Computed values

## CdAlGaSe3Te (P1), +3% biaxial strain parallel to (100), zero out-of-plane strain
DFT (PBEsol) results
frequency of the lowest Γ-point optical mode (negative values denote imaginary frequencies): 56.48 cm^-1
average electronic part of the relative permittivity: 7.400
mean long-wavelength refractive index: 2.720

## NiAs-type CrTe
BEEF-vdW results
frequency of the lowest Γ-point optical mode (negative values denote imaginary frequencies): 95.62 cm^-1

## Mg2ZnSSe2 (Cmc21)
DFT (PBEsol) results
frequency of the lowest Γ-point optical mode (negative values denote imaginary frequencies): 58.03 cm^-1
average electronic part of the relative permittivity: 5.200
mean long-wavelength refractive index: 2.280

## InGa3Al2P6 (Pmm2)
DFT (PBEsol) results
frequency of the lowest Γ-point optical mode (negative values denote imaginary frequencies): 62.53 cm^-1

## ordered Mg0.75Zn0.25O (C2/m), at a pressure of 1.5 GPa
DFT (PBEsol) results
frequency of the lowest Γ-point optical mode (negative values denote imaginary frequencies): 155.7 cm^-1
average κL at 300 K: 14.64 W/m-K
mean κ_lat of the monoisotopic crystal at T = 300 K: 15.25 W/m-K

## CuTaO3 (C2/m)
DFT (r2SCAN) results
frequency of the lowest Γ-point optical mode (negative values denote imaginary frequencies): 44.10 cm^-1
average electronic part of the relative permittivity: 4.903
mean long-wavelength refractive index: 2.214

## YRu2Ge2 (I4/mmm)
hybrid DFT (HSE06) results
frequency of the lowest Γ-point optical mode (negative values denote imaginary frequencies): 112.3 cm^-1

## BaLaCuO4 (I4mm), +3% biaxial strain parallel to (001)
DFT (r2SCAN) results
frequency of the lowest Γ-point optical mode (negative values denote imaginary frequencies): 81.03 cm^-1

## ordered GdP0.75Sb0.25 (Cmmm)
DFT (r2SCAN) results
frequency of the lowest Γ-point optical mode (negative values denote imaginary frequencies): 75.15 cm^-1

## hcp Fe (P6_3/mmc), +2.25% [0001]/[1-100] shear strain
vdW-DF2 results
frequency of the lowest Γ-point optical mode (negative values denote imaginary frequencies): 214.5 cm^-1

## B19 WIr (Pmma)
hybrid DFT (HSE06) results
frequency of the lowest Γ-point optical mode (negative values denote imaginary frequencies): 74.86 cm^-1

## ordered Cd0.5Hg0.5S (I-42d), +0.5% biaxial strain parallel to (100)
DFT (PBEsol) results
frequency of the lowest Γ-point optical mode (negative values denote imaginary frequencies): 31.52 cm^-1

## SrNiSi (P4/nmm)
MACE-MPA-0 (machine-learned potential) results
frequency of the lowest Γ-point optical mode (negative values denote imaginary frequencies): 70.30 cm^-1

## InGa3P2Sb2 (Amm2)
SevenNet-0 (machine-learned potential) results
frequency of the lowest Γ-point optical mode (negative values denote imaginary frequencies): 46.96 cm^-1

## CdAlSbSe (R3m), -3% biaxial strain in the (0001) plane, other dimensions held
MACE-MPA-0+D3(BJ) (machine-learned potential) results
frequency of the lowest Γ-point optical mode (negative values denote imaginary frequencies): 32.47 cm^-1

## BaRh2Sn (R-3m), uniaxial strain ∥ [0001]: -0.75%
hybrid DFT (HSE06) results
frequency of the lowest Γ-point optical mode (negative values denote imaginary frequencies): 59.03 cm^-1